Calculated properties

According to DFT-PBE, rhombohedral ordered In0.5GaAl0.5O3 (R3, No. 146) has a calculated smallest direct gap of 2.922 eV.
According to DFT-PBEsol, orthorhombic Re3C (Cmcm, No. 63) (lattice parameters set to Re3B values) has a density of states within about 0.2 eV of the Fermi level of 0.445 states/eV per atom.
According to DFT-PBE, VHI (P63/mmc) has a lattice constant a of 4.803 Å, a lattice constant c of 7.148 Å, a density of 4.160 g/cm³ and a mean distance to the nearest neighbour of 2.116 Å.
According to PET-OMAD-S+D3(BJ) (machine-learned potential), HfSSe (P3m1) (-0.5% biaxial strain in the (0001) plane) has an energy relative to the unstrained cell of 0.485 meV/atom and a mean in-plane stress, positive in tension of -0.734 GPa.
According to DFT-PBE, Pb6S5Se (P-3m1) (-1.2% biaxial strain in the (0001) plane) has an energy relative to the unstrained cell of 2.009 meV/atom and a mean in-plane stress, positive in tension of -0.966 GPa.
According to PET-OMAD-S (machine-learned potential), wurtzite zinc sulfide (initial structure: wurtzite) has an energy relative to the R3m structure of 1.44 meV/atom.
At the DFT-PBE level, tetragonal FeNi2Nb4As8 (P-4m2, No. 115) shows a lattice constant a of 3.791 Å and a lattice constant c of 17.02 Å.
At the HSE06@PBE level, trigonal ordered In0.5Ga0.5S0.5Se0.5 (P3m1, No. 156) (biaxially strained by +3% in the (0001) plane) (remark: doubtful: a single step from semilocal orbitals may not be sound here) shows a calculated band gap of 0.7 eV.
According to DFT-PBEsol, monoclinic ordered Hf0.375Zr0.125Ti0.5Si (Pm, No. 6) has a volume of 16 Å³ per atom.
At the PET-MAD-S 1.6 (machine-learned potential) level, Pb6PAs3 (R-3m) (remark: without LO-TO splitting) shows a top optical phonon of 136 cm⁻¹.
According to DFT-r2SCAN, tetragonal TaTiNb2Cu4 (P4mm, No. 99) (at a pressure of 8 GPa) has a volume of 14 Å³ per atom.
According to DFT (LDA), tetragonal ordered AlP0.5As0.5 (P-4m2, No. 115) has a shear modulus (Hill average) of 43.79 GPa, a Young's modulus (Hill average) of 111.1 GPa, an elastic constant C11 of 147.3 GPa, an elastic constant C12 of 32.67 GPa and an elastic constant C13 of 60.05 GPa.
At the DFT (LDA) level, rock-salt zirconium monosulfide shows a density of states within about 0.2 eV of the Fermi level of 0.611 states/eV per atom, a mean Fermi velocity of 8.364 10⁵ m/s, a shear modulus (Hill average) of 66.10 GPa, a Young's modulus (Hill average) of 173.8 GPa, an elastic constant C11 of 375.8 GPa and an elastic constant C12 of 46.62 GPa.
According to PBE+D3(BJ), trigonal ordered TaW0.5Mo0.5Se4 (P3m1, No. 156) (uniaxial strain ∥ [11-20]: +0.75%) has a density of states within about 0.4 eV of the Fermi level of 0.351 states/eV per atom, an energy relative to the unstrained cell of 0.506 meV/atom and a uniaxial stress, positive in tension of 1.150 GPa.
At the Stillinger-Weber (force field) level, HgCdSTe (R3m) shows a lowest optical phonon at the zone centre (negative if imaginary) of 60.08 cm⁻¹.
At the vdW-DF-cx level, monoclinic ordered Ge0.5Si2.5N4 (Pm, No. 6) shows a calculated band gap of 3.9 eV.
Measurements on ZrFe2 (Fd-3m) find a saturation moment per atom of 1.04 μB (cubic Laves, polycrystal, 4.2 K, saturation magnetization). According to DFT-PBE, C15 ZrFe2 (Fd-3m, No. 227) has a net moment of 1.0 μB per atom.
At the DFT-PBEsol level, hexagonal LiTaF3 (P6_3/mmc, No. 194) (uniaxial strain ∥ [1-100]: -0.8%) shows a density of states within about 0.2 eV of the Fermi level of 0.896 states/eV per atom, an energy relative to the unstrained cell of 0.012 meV/atom and a uniaxial stress, positive in tension of -0.034 GPa.
According to DFT-PBE, B1 chromium nitride (remark: not the ground state) has a net moment of 1.2 μB per atom.
According to PBE+rVV10L, tetragonal SnZn2Te3 (I4/mmm, No. 139) has a density of states within about 0.2 eV of the Fermi level of 0.307 states/eV per atom.
According to DFT-r2SCAN, monoclinic InGaAlSb3 (Cm, No. 8) has a bulk modulus of 51 GPa.
At the DFT-r2SCAN level, Nb2CN (R-3m) shows a density of states within about 0.4 eV of the Fermi level of 0.294 states/eV per atom.
According to DFT (LDA), tetragonal ordered Ba0.5Sr0.5TiO3 (P4/mmm, No. 123) (biaxially strained by +2.4% in the (110) plane) (remark: doubtful) has a hole mass (harmonic mean over directions) of 1.157 m_e.
At the PBEsol0 level, rhombohedral MoAsBr (R3m, No. 160) (at a pressure of 0.5 GPa) shows a calculated smallest direct gap of 2.091 eV.